Computed values

Compound	Space group	Case	Functional	Remark	Work function [eV]
GeIrLa	-	(001)-oriented slab, ~10 Å thick, indexed on the ordered crystal's axes, outermost La replaced by Y	HSE06	doubtful: this k-mesh is coarse for a metal	3.89
ordered IrIn0.2Ga0.8	P4/mmm	(101) facet, film 11.8 angstroms in thickness	LDA	-	4.36
LuRe2	P63/mmc	(10-10) facet, film 4.6 angstroms in thickness	HSE06	-	3.30
Ni2AuZn	-	(100) film, about 8 Å thick (on the ordered crystal's own axes)	r2SCAN	doubtful: the cells may be in different spin or electronic states, so their differences needn't come from the stated change	4.99
LaNi2Zn5	Immm	(010) facet, film 7.2 angstroms in thickness	HSE06	-	3.77
Y2SnC	P63/mmc	(11-20) surface, 3.6 Å film	LDA	doubtful	2.86
Co2CsP2	I4/mmm	(101) facet, film 14.1 angstroms in thickness	LDA	doubtful	4.00
Sc2TaNbGe2	-	(001) film, about 15 Å thick, with Ti for the outermost Sc	PBEsol	-	3.71
Cr3N2	R-3c	(0001) surface, 9.4 Å film	PBEsol	-	5.69
CrRh2	Cmcm	(010) surface, 13.7 Å film	r2SCAN+rVV10	-	5.07
P2Ru3Ti	Pmc21	(010) facet, film 20.4 angstroms in thickness	rMS-RPBEl	-	3.77
Si2Te3	-	neutral silicon monovacancy (4-fold site) in a sheet, 30-site supercell	HSE06	-	4.77
Hf2InNi4Zn	-	(10-10)-oriented slab, ca. 7 Å thick, outermost nickel exchanged for palladium	HSE06	-	3.91
Ge3LaPt	P2/m	(110) facet, film 12.0 angstroms in thickness	PBEsol	-	3.81
Co2CsS2	I4/mmm	(101) facet, film 3.6 angstroms in thickness	BLYP	-	3.55
Co2NiRh	I4/mmm	(100) facet, film 7.1 angstroms in thickness	LDA	-	4.74
In3Mg3NiRh2	P-62m	(10-10) facet, film 19.6 angstroms in thickness	r2SCAN	-	4.14
Mg3YZn3	P63/m	(0001) facet, film 9.1 angstroms in thickness	r2SCAN-L	-	3.67
Ga2NiRh3	P4/mmm	(110) facet, film 6.3 angstroms in thickness	PBEsol	-	4.92
Ba7CaSr4	-	(10-10)-oriented slab, thickness ≈ 12 Å, indices referred to the ordered cell	WC	-	0.85
O6PtSrW	P312	(11-20) facet, film 7.9 angstroms in thickness	PBEsol	doubtful: a missing or small moment may come from starting with too little spin, or none	5.91
CaGePRh2	I4mm	(100) facet, film 6.0 angstroms in thickness	r2SCAN+D3(BJ)	-	3.96
Ag3Ga2	R-3	(0001) facet, film 10.7 angstroms in thickness	r2SCAN	-	4.01
Al2OY6	Fm-3m	(111) facet, film 21.8 angstroms in thickness	r2SCAN	-	3.57